Calculated properties

Crystal, Symmetry, Case, Theory, Remark, Result
the aqueous cleavage of the Si-Si bond of Si(SiH3)3-SiH3 (a cluster model of silicon) by NH2O⁻, -, "3 further explicit waters, etchant at 1 mol/L, associative path", ωB97M-V/C-PCM//B3LYP-D4, this method missed its lab check; the change with temperature is unreliable, "log10 of the Eyring rate per bond in s⁻¹ (80 °C, 1 mol/L of etchant) -0.7"
N_O defect in a-Ga-Zn-O (Ga/Zn = 1/2), -, "O site, original bond lengths 1.85 Å (Ga) and 2.01, 2.01, 2.10 Å (Zn), Fermi energy at the CBM, relative to ½N2 and ½O2", HISS, "a learned potential made the glass; not checked against measurements, and a related check on crystals missed; a single hole may be bound too weakly; one site in one model; may include the glass's own relaxation", formation energy (charge 0) 5.00 eV
AlH3(N(CH3)3) adsorbed on Al-terminated θ-CuAl2(001) precovered with 2.2 Me-amd per nm², -, "1.83 nm² cell, Me-amd: N,N'-dimethylacetamidinate", rev-vdW-DF2, this method missed its lab check on clean surfaces; the layer has a lower arrangement that the search missed; the clean surface's cell may differ in width, change in adsorption energy from the clean surface (positive if weaker) 0.60 eV
sphalerite zinc selenide, -, "F_i diffusion, path: the lowest for long-range travel, charge -1", HSE06, not checked against measurements, migration barrier 1.20 eV; migration volume (positive if pressure raises the barrier) -1.3 Å³; slope of the migration barrier with tensile biaxial strain in the (001) plane (minimum over orientations) -37 meV/%; slope of the migration barrier with tensile biaxial strain in the (001) plane (maximum over orientations) 25 meV/%; slope of the migration barrier with tensile strain under uniaxial stress along [110] (minimum over orientations) -62 meV/%; slope of the migration barrier with tensile strain under uniaxial stress along [110] (maximum over orientations) 24 meV/%
SiO2 on Si(110), -, Si atom (bonded to 1 O at 1.65 Å and 3 Si at 2.33 to 2.38 Å; bonded to the added O; 0.8 Å into the Si from the interface) at interstitial O (charge 0; 0.7 Å into the Si from the interface) in a stack, PBEsol ΔSCF on HSE06 geometries, atoms' shifts narrowly missed their lab check; one small model of the interface; the frozen core made Si's shifts 12% too large in test molecules, core-level Si 2p binding-energy shift (relative to the mean line inside the Si without the defect) 0.49 eV; initial-state part of the Si 2p shift (relative to the mean line inside the Si without the defect) 0.04 eV; final-state (screening) part of the Si 2p shift (relative to the mean line inside the Si without the defect) 0.45 eV
"indium zinc oxide (amorphous, 2 In per 1 Zn)", -, "O atom (bonded to 4 In at 2.08 to 2.19 Å), defect-free, melt-quenched sample 8", HSE06 on r²SCAN geometries, such values missed their lab check; a learned potential made the glass, quadrupole coupling C_Q of ¹⁷O -2.42 MHz
step Ru(acac)2(CO)2* → Ru(acac)2(CO)* + CO* on the (0001) face of ruthenium precovered by 7.5 O atoms per nm², -, "1.59 nm² cell, acac: acetylacetonate", harmonic transition-state theory on RPBE//rev-vdW-DF2, "any barrier to entering the layer is left out; may be too fast, as any rise to the separated fragments isn't counted", "log10 of the reaction probability per collision from the gas (300 °C, if the layer doesn't block it) -28.1"
"initially bare amorphous HfO2, then modified (O replaced by 2 Cl: 7.5 per nm²)", -, "recoil ejection of HfCl3 from the surface, kick along the outward normal to the group HfCl3 as a whole, which has 3 Hf-Cl bonds to the surface and whose Hf lies 1.39 Å below the highest atom, 1.19 nm² cell at 0 K, one trajectory after a recoil of 4.456 eV, the departing fragment being the kicked atoms with any ligands that hung on them, less any that have broken away", r²SCAN molecular dynamics, a learned potential made the glass, rise of the departing fragment (at 266.04 fs) 3.51 Å; rise of the departing fragment (at 317.03 fs) 4.00 Å; rise of the departing fragment (at 377.03 fs) 4.52 Å; rise of the departing fragment (at 437.03 fs) 5.02 Å; rise of the departing fragment (at 497.03 fs) 5.51 Å; rise of the departing fragment (at 560.03 fs) 6.01 Å
hexagonal beryllium oxide (BeO), "P63mc, #186", "wurtzite-type, stretched along [10-10] with transverse and shear stresses relaxed to zero", PBEsol, the same calculation in r2SCAN missed its lab check, ideal tensile strength (first peak of the true stress) 39.7 GPa
amorphous SiO2 with an OH coverage of 4.1 nm⁻², -, "etch step (*O)2SiF2 + HF(g) + NH3(g) → (*O)SiF3 + *OH + NH3(g) (HF breaking the Si-O back bond, with NH3 as the proton's relay; once the site has reacted with 1 HF), initial bond lengths at one Si site: Si–F 1.57 and 1.58 Å, Si–O 1.59 and 1.61 Å, cell area 1.45 nm²", ωB97M-V//r²SCAN+rVV10, "not checked against measurements; a proton is already shared or passed in the adsorbed state; one patch of a glass that a learned potential made; one site of one small amorphous model; the surface is metastable, as it has a lower form", co-adsorption energy of both molecules before reaction (negative if bound) -1.63 eV
"thermal ALD of MoSi2 on Si-terminated hexagonal MoSi2(10-11) from MoO2Br2, then Si2H6", -, "doses: 10 Pa for 2 s then 100 Pa for 10 s, with 5 s purges", a mean-field microkinetic model on r²SCAN+rVV10//rev-vdW-DF2 (worse than guessing on published processes), "this model missed its lab check; some by-products' volatility is assumed; saturation is unsure, as dense layers rebuild the surface; no growth of MoSi2, with solid SiO2 favoured; that may be false, as this functional puts deposition too far uphill", net Mo growth per cycle (400 °C) 0.00 atoms/nm²; net Si growth per cycle (400 °C) 0.00 atoms/nm²
"indium gallium oxide (amorphous, 1 In per 5 Ga)", -, "In atom (bonded to 6 O at 2.07 to 2.33 Å), defect-free, melt-quenched sample 4", r2SCAN, "such values missed their lab check, which had only other elements; a learned potential made the glass; the sign means little, as η is near 1", quadrupole coupling C_Q of ¹¹⁵In 191 MHz; field-gradient asymmetry η 0.94
clean silver (111) surface, -, "ordered monolayer of the thiol C12H23F3S (R-SH → RS* + ½ H2, R = 12,12,12-trifluorododecyl), molecular coverage 3.47 nm⁻², 1 per periodic cell", BEEF-vdW on rev-vdW-DF2 geometries, this kind of calculation missed its lab check; without the metal adatoms that real thiolates bind; such changes were mostly too negative, change in work function on coating 0.62 eV
clean titanium (0001) surface, -, "ordered monolayer of the thiol C4H10S (R-SH → RS* + ½ H2, R = butyl)", BEEF-vdW on rev-vdW-DF2 geometries, "this kind of calculation missed its lab check; r2SCAN+rVV10's magnetism here may be an artefact; at one density or more, without spin, though the layer may be magnetic", "packing density with the lowest energy per molecule (out of 3.85, 4.49 and 5.39) 3.85 molecules/nm²"
cubic cobalt disilicide (CoSi2), "Fm-3m, #225", "Re-on-Si substitution (Re_Si), element-rich limits at μ_i = μ_i(pure element) or where a vacancy formation energy reaches zero, other compounds neglected", optB86b-vdW on r²SCAN geometries, not checked against measurements, "solution energy (Co-rich, Re from bulk Re) 0.16 eV; solution energy (Si-rich, Re from bulk Re) 0.83 eV"
Al(CH3)2 adsorbed on Al/Ir-terminated IrAl(110) precovered with 9.8 F per nm², -, 1.02 nm² cell, r²SCAN+rVV10//rev-vdW-DF2, the same calculation in rev-vdW-DF2 missed its lab check on clean surfaces; the surface itself rearranges; an adsorbed state may be short-lived; the layer has a lower arrangement that the search missed; the search may have missed a lower arrangement of the layer; may include a further rebuilding of the surface, "formation energy (against Al(s), CH4(g) and H2(g)) -1.57 eV"
Co segregated to the coincidence interface between Ir(111) and TiN(001), -, "1.02 nm² of interface per solute atom, surface cell ratio 16:11, relative rotation 4.3°, residual TiN strain 3.6% / 0.3%", RPBE, "not checked against measurements; an idealized interface, with no sites tried inside the TiN", segregation energy from a substitutional site in bulk Ir (negative if bound) (most stable site) -0.18 eV
"180° polarization domain wall on the (010) plane of orthorhombic Zr0.875Ti0.125O2 (space group No. 29, Pca2_1)", -, "tetragonal component switched, polar layers matched across the boundary, locally orthorhombic Pbca, one sample of random alloy disorder on 168 sites", r²SCAN on r²SCAN+rVV10 geometries, not checked against measurements, "wall energy 12 mJ/m²; mean barrier for the wall to move one step, held flat (with oxygen crossing the cation plane) 183 mJ/m²"
an α-In2Se3-type monolayer of AlInS3 (S-Al-S-In-S from the bottom), -, "the polar form is the one with its fourfold metal below, in a form with sixfold metals and the middle anion centred (AbCaB), on its own relaxed lattice", r²SCAN+rVV10, not checked against measurements, energy relative to the polar form 258.31 meV per 5-atom cell
pristine Al(111), -, "band of the bend of CH bonded to two C (mixed with the C-C stretch of CH bonded to two C; the 4th highest in wavenumber of 6 such; one mode per cell) at the reacting site after the step RuCp2 → Ru(C5H5)* + C5H5*, cell area 1.1 nm²", PBEsol, not checked against measurements; the product may have lower forms, "infrared intensity (per cell, field normal to the surface) 0.0 km/mol"
amorphous InGaZnO4 with 6.9 OH groups/nm², -, "Ga atom (in C2H6GaO; bonded to O and C, and to 2 O of the surface) of the adsorbed product of the step O-GaEt2* + H2O → O-GaEt(OH)* + C2H6 (earlier: GaEt3 binds at O-H and loses Et as C2H6), coverage 0.86 × 10¹⁴ cm⁻²", r²SCAN on r²SCAN+rVV10 geometries, "one small patch, and a learned potential made the glass; the surface is metastable, as it has a lower form; the product may have lower forms", "Bader charge of Ga (ground state) 1.66 e; Bader charge of Ga (with the core hole, counting its charge) 2.00 e; adsorbate's gain of Bader electrons with the core hole (which overstates the charge transfer) 0.33"
K-doped perovskite SrZrO3 with 1 V_O (2 K_Sr per 8 f.u.), -, "lowest in energy of the configurations tested, no applied stress, space group Pm", r²SCAN+rVV10, not checked against measurements, mean bond length of Sr 2.701 Å; shortest bond of Sr 2.501 Å; effective coordination number of Sr 8.4; largest displacement of Sr from its ideal site 0.22 Å; mean bond length of K 2.991 Å; shortest bond of K 2.605 Å
bare Co(0001), -, "surface Co atom (bonded to 9 Co, and to I of the adsorbate; 0.1 Å above the adsorbate-free surface's top heavy atom; one of 4 alike) beside intact adsorbed SiH2I2, coverage 1.19 per nm²", RPBE ΔSCF on r²SCAN+rVV10 geometries, "its lab check passed, but had no case like this; at best metastable, as a reacted form is lower; about the mean of a spin-split line", core-level Co 2p3/2 binding-energy shift (relative to the substrate's own line) -0.19 eV
"a C dangling bond (backed by three Si, a C adatom over a second-layer C) with added OH near the interface of SiO2 on the polar faces of 4H-SiC", -, "0.4 Å into the amorphous SiO2 from interface 1, the Si face, (0001), of 4H-SiC against SiO2", TASK, one site in one model; shallow levels aren't counted; a lower structure may be missing; the defect moves or rebonds away from this site; its depth differs with its charge, stable charge with the Fermi level at the VBM of 4H-SiC 2 e; stable charge with the Fermi level at the CBM of 4H-SiC 0.00 e
TiO2 with an amorphous structure, -, "reaction Ti-O + H2S → Ti-SH + H-O of one molecule with one Ti-O bond, representative scissile bond of 1.96 Å, attacked Ti center 6-fold coordinated by O, departing O 3-fold by Ti, angled 99° and 102° from that bond", PBE0-D3(BJ) on r²SCAN+rVV10 geometries, a learned potential made the glass, "calculated gap of the cell at Γ (before the molecule comes) 4.97 eV; calculated gap of the cell at Γ (with the molecule beside it, before it reacts) 4.25 eV"
Pd2Al3, P-3m1, "D513 structure, in shear on (11-20) along [0001], other stresses relaxed", r2SCAN, "the indices depend on the axes' setting, which may be turned 180° about c from the usual one", strain normal to the plane (at 1.4% shear strain) 0.0 %; strain normal to the plane (at 3.5% shear strain) 0.1 %; strain normal to the plane (at 7% shear strain) 0.3 %; strain normal to the plane (at 10.5% shear strain) 0.6 %; strain normal to the plane (at 14% shear strain) 1.0 %; strain normal to the plane (at 17.5% shear strain) 1.2 %
TiSi2, Fddd, "randomly placed Zn atoms on Si sites, 2.9 per 100 lattice sites, or 4% of the Si sites", PBEsol, -, density 4.27 g/cm³; volume change from the perfect crystal with as many sites (uncertain by 0.5 points or more) 0.8 %
interstitial H near the HfO2/Ge(001) interface, -, "0.5 Å into the Ge from interface 2, the lower (001) face of Ge against HfO2, bonded to 1 O at charge +1, bonded to 1 O at charge -1", HSE06, one site in one model; shallow levels aren't counted; its depth differs with its charge, stable charge across the gap of Ge 1 e
rutile germanium dioxide, -, "vanadium-on-Ge substitution, overall spin moment 1 μB when the defect charge is 0, 2 μB when it is -1", HISS, such values missed their lab check, vertical emission energy if radiative (electron capture at charge 0) 1.18 eV; vertical photoionization energy (electron release from charge -1) 3.16 eV; vertical emission energy if radiative (hole capture at charge -1) 1.88 eV; vertical photoionization energy (hole release from charge 0) 3.85 eV
bare Cu(111) surface, -, "Cl atom (bonded to Al, and to Cu of the surface; Cl-Al 2.17 Å, Cl-surface Cu 2.56 Å; one of 2 alike) of intact adsorbed Al2Cl6, coverage 1.14 × 10¹⁴ cm⁻²", PBEsol ΔSCF on r²SCAN+rVV10 geometries, "not checked against measurements; partly dissociated, with a bond stretched by over 18%; at best metastable, as a reacted form is lower", "core-level Cl 2p3/2 binding-energy shift (relative to Cl bonded to Al in gaseous Al2Cl6, after adding the adsorbate-free surface's work function) -2.06 eV"
"indium gallium oxide (amorphous, 3 In per 1 Ga)", -, "O atom (bonded to 4 In; 2.83 Å from the defect) at an O vacancy holding one H (charge +1; as H on metal; the missing O was bonded to 4 In; nearest metals In at 2.2 Å, In at 2.3 Å, In at 2.3 Å, In at 2.4 Å and In at 3.6 Å)", LAK on r²SCAN geometries, such values missed their lab check; a learned potential made the glass, quadrupole coupling C_Q of ¹⁷O -1.94 MHz
tetragonal Al2SbAs, "P-4m2, #115", "P interstitial (P_i), alloy with an ordered atomic arrangement", HSE06, -, "distance from the P atom to its nearest neighbour, Al (charge +1) 2.26 Å; distance from the P atom to its nearest neighbour, As (charge 0) 2.21 Å; distance from the P atom to its nearest neighbour, Al (charge -1) 2.29 Å"